When Ruddlesden-Popper Ba2PbO4 is calculated with r2SCAN meta-GGA, the shear modulus is 48 GPa and the tensile modulus is 123 GPa.

We ran r2SCAN meta-GGA on Na24BeTe7F12 (P3m1) and found that its shear modulus is 22 GPa and its tensile modulus is 55 GPa.

We ran r2SCAN meta-GGA on Y3AlS6 (R3) and found that its shear modulus is 31.1 GPa and its tensile modulus is 82.5 GPa.

When Li4ZnP2 (R-3m) is calculated with r2SCAN meta-GGA, the shear modulus is 44 GPa and the tensile modulus is 104 GPa.

When BaTi2O5 (C2) is calculated with r2SCAN meta-GGA, the shear modulus is 70 GPa and the tensile modulus is 180 GPa.

We ran r2SCAN meta-GGA on ScHfAl3C4 (P6_3mc) and found that its shear modulus is 153.1 GPa and its tensile modulus is 362 GPa.

When TlScO2 (P63/mmc) is calculated with r2SCAN meta-GGA, the shear modulus is 45 GPa and the tensile modulus is 120 GPa.

We ran r²SCAN+rVV10 on RbKO (F-43m) and found that its shear modulus is 11.4 GPa and its tensile modulus is 30.6 GPa.

When Co8Be3B6 (Cmmm) (nonmagnetic calculation) is calculated with r2SCAN meta-GGA, the shear modulus is 119 GPa and the tensile modulus is 309 GPa.

When α-AgAlO2 is calculated with r2SCAN meta-GGA, the shear modulus is 63 GPa and the tensile modulus is 169 GPa.

When NbNi5Ga4 (P4/nmm) is calculated with r2SCAN meta-GGA, the shear modulus is 48 GPa and the tensile modulus is 133 GPa.

When MgTi2CN2 (Immm) is calculated with r2SCAN meta-GGA, the shear modulus is 181.9 GPa and the tensile modulus is 432 GPa.